Re2Si (space group #139) / PET-OMAD-S (machine-learned potential) / stiffness matrix element C44: 167.6 GPa / isotropic Poisson ratio (VRH): 0.302 / polycrystalline longitudinal sound velocity: 5.410 km/s / aggregate shear-wave velocity V_S: 2.880 km/s / elastic Debye temperature θ_D: 403.1 K
LaYCr2O6 (space group #146) / PBE0 / calculated band-gap energy: 5.19 eV
Sc4In3N7 (space group #12) / GGA-PBE / volume per atom: 12.2 Å³ per atom
YGaAl2N4 (space group P-42m), +1% uniaxial strain along [001], other dimensions held / GGA-PBEsol / mean NN distance: 1.976 Å / shortest Ga nearest-neighbour distance: 2.008 Å / longest Ga bond length in the first coordination shell: 2.008 Å